Simulation summary

According to HSE, the (100) facet of tetragonal Cs2SnCl2At2 (I4/mmm) (11.1 Å film) has a calculated smallest direct gap of 2.680 eV.
According to r²SCAN, the (110) facet of cubic Sr2AgBi (Fm-3m) (5.6 Å film) has a calculated smallest direct gap of 0.593 eV.
At the HSE level, hexagonal SrCuSb (P6_3/mmc) shows a calculated smallest direct gap of 0.966 eV.
According to rVV10, a 2D form of hexagonal AsSeCl (P6_3mc) (1 layer) has a calculated smallest direct gap of 2.003 eV.
At the sX-LDA level, Rb3K2AgSb2 (R-3m) shows a calculated smallest direct gap of 1.087 eV.
According to HSE06+D3, a sheet of TiBr2 (C2/m) (2 layers) has a calculated smallest direct gap of 0.720 eV.
According to HISS+SOC, monoclinic TaGaOCl4 (C2) has a calculated smallest direct gap of 3.451 eV and a hole mass (harmonic mean over directions) of 0.793 m_e.
According to HSE, the (110) facet of monoclinic HgZn2S3 (P2_1) (3.8 Å film) has a calculated smallest direct gap of 3.281 eV.